Relaxed structures from a DFT study of Mg on Ga's site next to interstitial H in GaP (F-43m)

They can include metastable forms, forms that only their symmetry keeps from distorting, and reference structures, such as a clean host or a free molecule. Many lattices were held, and may come from another functional. Learned potentials proposed many of the starting structures, and made any amorphous part.

A supercell with the defect (107 Ga, 1 H, 1 Mg and 108 P atoms, charge -1, net moment 1 μB), relaxed in HSE06:
217
Lattice="0 0 16.3558 0 16.3559 0 -16.3559 0 0" pbc="T T T"
Ga -10.918 -0.002 -0.001
Ga -5.444 0 0
Mg -0.065 0.04 0.042
Ga -13.627 2.733 0.026
Ga -8.179 2.725 0
Ga -0.002 5.444 0.001
Ga -10.896 5.461 0.002
Ga -5.463 5.462 -0.001
Ga -13.632 8.177 -0.001
Ga -8.179 8.176 0
Ga -2.728 8.177 0
Ga -10.892 10.889 0
Ga -5.464 10.891 0.001
Ga -13.582 13.579 0.003
Ga -8.18 13.63 0
Ga -2.743 13.613 0.024
P -14.952 1.436 1.437
P -9.545 1.362 1.361
P -4.08 1.362 1.362
P -12.251 4.108 1.363
P -6.815 4.088 1.364
P -1.365 4.086 1.367
P -14.994 6.814 1.363
P -9.536 6.819 1.366
P -4.093 6.816 1.365
P -12.266 9.538 1.364
P -6.823 9.534 1.366
P -1.365 9.54 1.363
P -4.114 12.244 1.365
P -14.995 12.26 1.367
P -9.543 12.267 1.365
P -1.429 14.92 1.429
P -12.267 14.992 1.375
P -6.815 14.993 1.362
Ga -13.627 0.027 2.734
Ga -8.179 0.001 2.724
Ga -10.906 2.727 2.727
Ga -5.445 2.72 2.72
Ga -8.177 5.45 2.727
Ga -2.724 5.449 2.722
Ga -13.628 5.454 2.729
Ga -10.903 8.178 2.727
Ga -5.453 8.177 2.727
Ga -0.002 8.177 2.726
Ga -13.634 10.902 2.727
Ga -8.18 10.905 2.726
Ga -2.729 10.903 2.728
Ga -10.904 13.638 2.729
Ga -5.454 13.628 2.729
Ga -0.019 13.615 2.741
Ga -2.737 16.332 2.741
Ga -16.333 2.756 2.758
P -12.251 1.364 4.108
P -6.815 1.364 4.088
P -1.366 1.367 4.086
P -14.991 4.123 4.122
P -9.539 4.09 4.09
P -4.089 4.088 4.088
P -12.264 6.817 4.091
P -6.815 6.814 4.09
P -1.366 6.817 4.091
P -14.993 9.537 4.093
P -9.541 9.542 4.09
P -4.093 9.539 4.091
P -1.364 12.244 4.11
P -12.268 12.267 4.089
P -6.819 12.265 4.092
P -14.995 14.993 4.084
P -9.536 14.994 4.095
P -4.111 14.992 4.111
Ga -0.003 0.001 5.444
Ga -8.176 2.727 5.45
Ga -2.724 2.721 5.45
Ga -13.636 13.634 5.447
Ga -10.896 0.003 5.461
Ga -5.463 -0.001 5.463
Ga -13.628 2.73 5.453
Ga -5.451 5.45 5.45
Ga -10.903 5.452 5.451
Ga -0.001 5.468 5.469
Ga -13.629 8.177 5.452
Ga -8.178 8.178 5.452
Ga -2.728 8.178 5.452
Ga -10.906 10.905 5.45
Ga -5.453 10.904 5.452
Ga -0.003 10.891 5.464
Ga -8.177 13.629 5.454
Ga -2.728 13.627 5.452
P -14.994 1.363 6.813
P -9.535 1.366 6.819
P -4.093 1.364 6.817
P -12.264 4.092 6.817
P -6.815 4.09 6.814
P -1.366 4.091 6.817
P -14.99 6.823 6.822
P -9.54 6.815 6.815
P -4.091 6.814 6.815
P -12.265 9.539 6.813
P -6.815 9.54 6.816
P -1.367 9.534 6.822
P -14.993 12.265 6.815
P -9.541 12.265 6.814
P -4.091 12.264 6.817
P -12.267 14.992 6.814
P -6.82 14.99 6.822
P -1.365 14.993 6.813
Ga -13.631 0 8.176
Ga -8.178 0 8.176
Ga -2.728 -0.001 8.178
Ga -10.903 2.728 8.178
Ga -5.453 2.726 8.178
Ga -0.001 2.726 8.177
Ga -13.628 5.453 8.176
Ga -8.178 5.452 8.178
Ga -2.728 5.452 8.178
Ga -10.904 8.177 8.177
Ga -5.451 8.178 8.179
Ga 0 8.176 8.176
Ga -13.63 10.9 8.173
Ga -8.177 10.904 8.178
Ga -2.726 10.906 8.181
Ga -10.905 13.628 8.174
Ga -5.45 13.629 8.18
Ga -0.002 13.629 8.177
P -12.266 1.365 9.537
P -6.822 1.365 9.535
P -1.364 1.362 9.54
P -14.993 4.094 9.536
P -9.541 4.09 9.542
P -4.092 4.09 9.539
P -12.264 6.813 9.539
P -6.815 6.815 9.54
P -1.367 6.822 9.535
P -14.99 9.529 9.528
P -9.54 9.54 9.539
P -4.09 9.542 9.542
P -12.264 12.26 9.533
P -6.813 12.265 9.542
P -1.363 12.266 9.543
P -14.995 14.992 9.539
P -9.533 14.989 9.532
P -4.089 14.991 9.541
Ga -10.889 0.001 10.886
Ga -5.463 0.001 10.892
Ga -13.633 2.729 10.901
Ga -8.179 2.726 10.905
Ga -2.728 2.727 10.903
Ga -10.905 5.451 10.905
Ga -5.452 5.452 10.904
Ga -0.002 5.464 10.892
Ga -13.63 8.174 10.9
Ga -8.177 8.178 10.904
Ga -2.726 8.181 10.906
Ga -16.35 10.889 10.889
Ga -10.904 10.902 10.902
Ga -5.448 10.907 10.907
Ga -13.632 13.618 10.891
Ga -8.176 13.629 10.904
Ga -2.717 13.637 10.914
Ga -0.003 16.353 10.909
P -4.112 1.364 12.245
P -1.363 4.109 12.244
P -14.991 12.242 12.24
P -12.241 14.978 12.227
P -14.993 1.369 12.259
P -9.542 1.365 12.266
P -12.267 4.09 12.267
P -6.817 4.091 12.265
P -14.993 6.815 12.265
P -9.54 6.815 12.265
P -4.09 6.817 12.265
P -12.265 9.534 12.26
P -6.813 9.541 12.266
P -1.363 9.543 12.266
P -9.538 12.263 12.263
P -4.086 12.27 12.27
P -6.816 14.992 12.266
P -1.361 14.995 12.277
Ga -13.578 0.003 13.572
Ga -8.179 0 13.63
Ga -2.74 0.022 13.615
Ga -10.904 2.729 13.638
Ga -5.453 2.728 13.628
Ga -0.018 2.741 13.615
Ga -13.635 5.447 13.633
Ga -8.177 5.454 13.629
Ga -2.728 5.451 13.627
Ga -10.905 8.175 13.628
Ga -5.451 8.178 13.63
Ga -0.002 8.177 13.629
Ga -13.633 10.895 13.618
Ga -8.176 10.904 13.629
Ga -2.72 10.911 13.637
Ga -16.327 13.62 13.628
Ga -10.901 13.627 13.626
Ga -5.447 13.635 13.635
P -1.426 1.429 14.922
P -12.268 1.373 14.991
P -6.815 1.362 14.993
P -14.993 4.085 14.993
P -9.536 4.095 14.993
P -4.111 4.11 14.992
P -12.267 6.815 14.991
P -6.82 6.822 14.99
P -1.364 6.813 14.993
P -14.995 9.54 14.991
P -9.534 9.533 14.989
P -4.091 9.539 14.991
P -12.244 12.232 14.979
P -6.816 12.266 14.992
P -1.365 12.274 14.997
P -14.842 15.041 15.035
P -9.545 14.994 14.993
P -4.083 14.993 14.993
H -14.346 16.095 16.056
Ga -2.736 2.741 16.332
Ga -0.004 10.908 16.354
